First-principles data

Formula & Space group & System & Functional & Lattice thermal conductivity along the a axis within a single 100 nm grain [W/(m K)] & Grain-interior phonon thermal conductivity parallel to b at 100 nm grain size [W/(m K)] & c-axis lattice thermal conductivity of a single 100 nm grain [W/(m K)] \\
\hline
orthorhombic BaCu$_2$O$_3$ & #65 & 300 K & DFT (r2SCAN) & 6.5 & 4.5 & 2.4 \\